Q: What does PBE give for cubic ordered Zn<sub>0.75</sub>Cd<sub>0.25</sub>Se [#215]?
A: The highest Γ-point phonon frequency of the simulation cell is 193.0 cm⁻¹ and the mixing energy relative to CdSe and ZnSe in the F-43m structure is 12.58 meV atom⁻¹.

Q: What does SevenNet-l3i5 (machine-learned potential) give for InAlO3 [Cm]?
A: The highest Γ-point phonon frequency of the simulation cell is 696.6 cm⁻¹.

Q: What does PBE+D3(BJ) give for ZrCl4 [P2/c]?
A: The highest Γ-point phonon frequency of the simulation cell is 396.4 cm⁻¹.

Q: What does SevenNet-l3i5 (machine-learned potential) give for orthorhombic SrPbHfTiO<sub>6</sub> [#47]?
A: The highest Γ-point phonon frequency of the simulation cell is 779.6 cm⁻¹.

Task: estimate the MACE-MPA-0 (machine-learned potential) result for cubic CoRu<sub>3</sub>Si<sub>8</sub> (cobalt ruthenium silicide) [#221].
Answer: highest Γ-point phonon frequency of the simulation cell 352.2 cm⁻¹

Q: What does PBEsol give for orthorhombic ordered Al<sub>0.5</sub>In<sub>0.5</sub>P<sub>0.5</sub>As<sub>0.5</sub> [#24]?
A: The highest Γ-point phonon frequency of the simulation cell is 407.0 cm⁻¹.

Q: What does r2SCAN give for triclinic ordered Sn<sub>0.75</sub>Ge<sub>0.25</sub>S<sub>1.5</sub>Se<sub>0.5</sub> [#1]?
A: The highest Γ-point phonon frequency of the simulation cell is 388.7 cm⁻¹ and the mixing energy relative to Sn<sub>2</sub>S<sub>3</sub>Se and Ge<sub>2</sub>S<sub>3</sub>Se in the C2 structure is -0.191 meV atom⁻¹.

Q: What does PBEsol give for tetragonal ordered Sn<sub>0.5</sub>Si<sub>0.5</sub>C [#115]?
A: The highest Γ-point phonon frequency of the simulation cell is 711.4 cm⁻¹ and the mixing energy relative to SiC and SnC in the F-43m structure is 98.81 meV atom⁻¹.

Q: What does MACE-MPA-0 (machine-learned potential) give for monoclinic ordered NaTa<sub>0.5</sub>Nb<sub>0.5</sub>O<sub>3</sub> [#5]?
A: The highest Γ-point phonon frequency of the simulation cell is 723.8 cm⁻¹.

Q: What does r2SCAN give for cubic ordered Mg<sub>0.25</sub>Zn<sub>0.75</sub>O [#221]?
A: The highest Γ-point phonon frequency of the simulation cell is 492.8 cm⁻¹ and the mixing energy relative to MgO and ZnO in the Fm-3m structure is -3.531 meV atom⁻¹.

Task: estimate the PBEsol result for Al2InGaO6 [R3].
Answer: highest Γ-point phonon frequency of the simulation cell 689.7 cm⁻¹ and mixing energy relative to In<sub>3</sub>GaO<sub>6</sub> and Al<sub>3</sub>GaO<sub>6</sub> in the R3 structure 29.92 meV atom⁻¹

Q: What does SevenNet-0 (machine-learned potential) give for trigonal Cs<sub>3</sub>SnPb<sub>2</sub>I<sub>9</sub> (cesium tin lead iodide) [#164]?
A: The highest Γ-point phonon frequency of the simulation cell is 113.2 cm⁻¹.

Q: What does PET-OMAD-S (machine-learned potential) give for tetragonal GeScBiTe<sub>4</sub> [#119]?
A: The highest Γ-point phonon frequency of the simulation cell is 221.3 cm⁻¹.

Q: What does LDA give for Al3GaAs4 [P-43m]?
A: The highest Γ-point phonon frequency of the simulation cell is 378.4 cm⁻¹.

Q: What does PET-OMat-S (machine-learned potential) give for monoclinic PbSi<sub>2</sub>Ge<sub>3</sub> [#8]?
A: The highest Γ-point phonon frequency of the simulation cell is 373.7 cm⁻¹.

Q: What does MACE-MPA-0 (machine-learned potential) give for cubic ordered Ta<sub>0.25</sub>Nb<sub>0.75</sub> [#225]?
A: The highest Γ-point phonon frequency of the simulation cell is 200.3 cm⁻¹ and the enthalpy of mixing ΔH<sub>mix</sub> with respect to pure Im-3m niobium and Im-3m tantalum is 0.882 meV atom⁻¹.

Task: estimate the PBEsol result for Ga2SbP [P-4m2].
Answer: highest Γ-point phonon frequency of the simulation cell 322.0 cm⁻¹ and mixing energy relative to GaSb and GaP in the F-43m structure 72.13 meV atom⁻¹

Task: estimate the PBE result for an isolated sheet of ordered GeSe<sub>0.5</sub>S<sub>0.5</sub>.
Answer: highest Γ-point phonon frequency of the simulation cell 308.9 cm⁻¹ and mixing energy relative to isostructural GeSe and GeS sheets 4.535 meV atom⁻¹

Task: estimate the MACE-MPA-0 (machine-learned potential) result for tetragonal ordered Li<sub>2</sub>Zr<sub>0.5</sub>Ti<sub>0.5</sub>SiO<sub>5</sub> [#99].
Answer: highest Γ-point phonon frequency of the simulation cell 931.6 cm⁻¹ and mixing energy relative to Li<sub>2</sub>TiSiO<sub>5</sub> and Li<sub>2</sub>ZrSiO<sub>5</sub> in the P4/nmm structure 7.023 meV atom⁻¹

Q: What does rVV10 give for orthorhombic AlBN<sub>2</sub> [#38]?
A: The highest Γ-point phonon frequency of the simulation cell is 1290 cm⁻¹.

Task: estimate the PBE result for an isolated sheet of Ga<sub>6</sub>Te<sub>3</sub>SeS<sub>2</sub>.
Answer: highest Γ-point phonon frequency of the simulation cell 296.9 cm⁻¹

Q: What does PET-OMat-S (machine-learned potential) give for orthorhombic ordered Hf<sub>0.5</sub>Ti<sub>0.5</sub>Mo<sub>0.5</sub>W<sub>0.5</sub>O<sub>4</sub> [#47] (remark: doubtful: it relaxed to a cell whose proportions differ from the given one's by over 8%)?
A: The highest Γ-point phonon frequency of the simulation cell is 810.4 cm⁻¹ and the mixing energy relative to HfW<sub>2</sub>TiO<sub>8</sub> and HfMo<sub>2</sub>TiO<sub>8</sub> in the Pmmm structure is -3.093 meV atom⁻¹.

Task: estimate the MACE-MPA-0 (machine-learned potential) result for cubic NaBa<sub>2</sub>O<sub>6</sub>Cl [#225].
Answer: highest Γ-point phonon frequency of the simulation cell 527.7 cm⁻¹

Q: What does MACE-MPA-0+D3(BJ) (machine-learned potential) give for monoclinic LaScY<sub>2</sub>O<sub>6</sub> (lanthanum scandium yttrium oxide) [#8]?
A: The highest Γ-point phonon frequency of the simulation cell is 587.9 cm⁻¹.